Computed values

At the r²SCAN+rVV10 level, a single Ir adatom on W(110) shows a nearest-neighbour distance to W at the saddle point for the most facile hop of 2.38 Å, a z<sub>TS</sub> − z<sub>top</sub>(clean) for the lowest-barrier hop of 1.89 Å, a Bader charge at the transition state for the most favourable hop of -0.83 e and an adatom spin moment magnitude (Hirshfeld) at the lowest-barrier hopping saddle point of 0.00 μB. According to rev-vdW-DF2, an isolated Cl atom on pristine W<sub>2</sub>N(001) (tetragonal, prototype β-Mo<sub>2</sub>N) (remark: the surface is metastable, as it has a lower form) has a nearest-neighbour distance to W at the saddle point for the most facile hop of 2.43 Å, a z<sub>TS</sub> − z<sub>top</sub>(clean) for the lowest-barrier hop of 1.97 Å, a Bader charge at the transition state for the most favourable hop of -0.61 e and an adatom spin moment magnitude (Hirshfeld) at the lowest-barrier hopping saddle point of 0.00 μB.